Simulation summary

We ran PBEsol on r²SCAN+rVV10 geometries on a shorted capacitor of polar (Pca21) Hf0.5Zr0.5O2 (001) on Ti-ended TiN(111) and under RuAl(110) (8 cation planes thick, ordered alloy, rock-salt TiN and CsCl-type RuAl strained to fit the film, abrupt single-domain model, polarization counted from cubic fluorite, polarized toward the top interface) (remark: the same calculation in HSE06 missed its lab check) and found that its electron barrier (interface that the polarization points away from) is 0.83 eV, its electron barrier (interface that the polarization points toward) is 1.60 eV, its hole barrier (interface that the polarization points away from) is 3.24 eV and its hole barrier (interface that the polarization points toward) is 2.47 eV.

When a ferroelectric Pca2_1 Hf₀.₅Zr₀.₅O₂(001) film sandwiched between N-terminated TiN(111) electrodes under short-circuit conditions (8 cation planes thick, ordered alloy, rock-salt TiN strained to fit the film, abrupt single-domain model, polarization counted from cubic fluorite, with 1/2 O added and 1/2 H added for each outermost cation at its top interface, polarized away from the top interface) is calculated with RPBE on r²SCAN+rVV10 geometries (remark: the same calculation in HSE06 missed its lab check; an electrode reconstructed), the electron barrier (interface that the polarization points away from) is 2.99 eV, the electron barrier (interface that the polarization points toward) is 4.03 eV, the hole barrier (interface that the polarization points away from) is 1.22 eV and the hole barrier (interface that the polarization points toward) is 0.17 eV.

We ran r²SCAN+rVV10 on an MFM capacitor at 0 V (ferroelectric: tetragonal P4mm PbZr₀.₅Ti₀.₅O₃ (001), both electrodes: Pd (001)) (17 cation planes thick, ending in PbO, ordered alloy, fcc Pd strained to fit the film, single domain) (remark: the same calculation in HSE06 missed its lab check; an interface reacted) and found that its electron barrier (interface that the polarization points away from) is 1.78 eV, its electron barrier (interface that the polarization points toward) is 2.02 eV, its hole barrier (interface that the polarization points away from) is 1.02 eV and its hole barrier (interface that the polarization points toward) is 0.78 eV.

When an MFM capacitor at 0 V (ferroelectric: tetragonal P4mm PbTiO₃ (001), both electrodes: Fe (001)) (17 cation planes thick, ending in TiO2, bcc Fe strained to fit the film, abrupt single-domain model) is calculated with HSE06 band edges on the r²SCAN+rVV10 line-up (remark: this method missed its lab check; carriers spilled into the film in r2SCAN+rVV10, so barriers and fields reflect a pinned band edge, not the interface; electrons in the film probably pin an interface's barrier), the electron barrier (interface that the polarization points away from) is 0.64 eV, the electron barrier (interface that the polarization points toward) is 0.22 eV, the hole barrier (interface that the polarization points away from) is 2.27 eV and the hole barrier (interface that the polarization points toward) is 2.68 eV.

We ran TASK on r²SCAN+rVV10 geometries on a shorted capacitor of polar (Pca21) Hf0.5Zr0.5O2 (001) between Si-ended CoSi2(001) electrodes (8 cation planes thick, ordered alloy, fluorite-type CoSi2 strained to fit the film, abrupt single-domain model, polarization counted from cubic fluorite, with 1 O added for each outermost cation at its top interface, polarized away from the top interface) (remark: the same calculation in HSE06 missed its lab check; the electrode is strained by up to 5.1%) and found that its electron barrier (interface that the polarization points away from) is 1.73 eV, its electron barrier (interface that the polarization points toward) is 1.86 eV, its hole barrier (interface that the polarization points away from) is 3.59 eV and its hole barrier (interface that the polarization points toward) is 3.45 eV.

When a shorted capacitor of wurtzite Al0.67Sc0.33N (0001) between Mo(110) electrodes (8 cation planes thick, ordered alloy with zigzag chains of the rarer cation, bcc Mo strained to fit the film, abrupt single-domain model, with 1/3 H added for each outermost cation at its top interface, polarized toward the top interface) is calculated with PBEsol with a finer k-mesh on r²SCAN+rVV10 geometries (remark: the same calculation in HSE06 missed its lab check), the electron barrier (interface that the polarization points away from) is 0.86 eV, the electron barrier (interface that the polarization points toward) is 1.13 eV, the hole barrier (interface that the polarization points away from) is 2.01 eV and the hole barrier (interface that the polarization points toward) is 1.74 eV.

When a shorted Pt(111)/w-Al₀.₆₇Sc₀.₃₃N(0001)/W(110) stack, listed bottom/film/top (8 cation planes thick, ordered alloy with zigzag chains of the rarer cation, fcc Pt and bcc W strained to fit the film, abrupt single-domain model, polarized toward the top interface) is calculated with r²SCAN+rVV10 (remark: the same calculation in HSE06 missed its lab check; an electrode reconstructed), the electron barrier (interface that the polarization points away from) is 1.81 eV, the electron barrier (interface that the polarization points toward) is 1.44 eV, the hole barrier (interface that the polarization points away from) is 1.42 eV and the hole barrier (interface that the polarization points toward) is 1.78 eV.

When a shorted capacitor of monoclinic (P21/c) HfO2 (001) between O-ended IrO2(100) electrodes (8 cation planes thick, clamped to the polar phase's lattice, twofold axis a along the polar phase's long axis, rutile IrO2 strained to fit the film, abrupt single-domain model) is calculated with HSE06 band edges on the r²SCAN+rVV10 line-up (remark: this method missed its lab check; the electrode is strained by up to 5.1%; an electrode reconstructed), the electron barrier (mean of both interfaces) is 3.12 eV and the hole barrier (mean of both interfaces) is 2.63 eV.

When a shorted capacitor of polar (Pca21) Hf0.5Zr0.5O2 (001) between Ag(110) electrodes (8 cation planes thick, ordered alloy, fcc Ag strained to fit the film, abrupt single-domain model, polarization counted from cubic fluorite) is calculated with LDA on r²SCAN+rVV10 geometries (remark: the same calculation in HSE06 missed its lab check; the electrode is strained by up to 6.8%; an electrode reconstructed), the electron barrier (interface that the polarization points away from) is 2.44 eV, the electron barrier (interface that the polarization points toward) is 1.92 eV, the hole barrier (interface that the polarization points away from) is 1.58 eV and the hole barrier (interface that the polarization points toward) is 2.10 eV.

When a shorted capacitor of polar (Pca21) Hf0.5Zr0.5O2 (001) between O-ended RuO2(100) electrodes (8 cation planes thick, ordered alloy, rutile RuO2 strained to fit the film, abrupt single-domain model, polarization counted from cubic fluorite, with 1/2 O added and 1/2 H added for each outermost cation at its top interface, polarized away from the top interface) is calculated with r²SCAN+rVV10 (remark: the same calculation in HSE06 missed its lab check; sensitive to spin; the film became distorted at an interface), the electron barrier (interface that the polarization points away from) is 3.86 eV, the electron barrier (interface that the polarization points toward) is 2.19 eV, the hole barrier (interface that the polarization points away from) is 0.75 eV and the hole barrier (interface that the polarization points toward) is 2.42 eV.

We ran LDA on r²SCAN+rVV10 geometries on a shorted thin-film capacitor of wurtzite-structured Ga₀.₆₇Sc₀.₃₃N(0001) with Hf-terminated HfN(111) as top and bottom electrodes (8 cation planes thick, ordered alloy with zigzag chains of the rarer cation, rock-salt HfN strained to fit the film, single domain) (remark: the same calculation in HSE06 missed its lab check; an interface reacted; sensitive to the k-mesh) and found that its electron barrier (interface that the polarization points away from) is 1.20 eV, its electron barrier (interface that the polarization points toward) is 0.95 eV, its hole barrier (interface that the polarization points away from) is 1.84 eV and its hole barrier (interface that the polarization points toward) is 2.09 eV.

We ran LDA on r²SCAN+rVV10 geometries on a shorted capacitor of polar (Pca21) Hf0.5Zr0.5O2 (001) on Ti-ended TiN(111) and under Au(111) (8 cation planes thick, ordered alloy, rock-salt TiN and fcc Au strained to fit the film, abrupt single-domain model, polarization counted from cubic fluorite, polarized away from the top interface) (remark: the same calculation in HSE06 missed its lab check; the film became distorted at an interface) and found that its electron barrier (interface that the polarization points away from) is 2.08 eV, its electron barrier (interface that the polarization points toward) is 0.25 eV, its hole barrier (interface that the polarization points away from) is 1.93 eV and its hole barrier (interface that the polarization points toward) is 3.76 eV.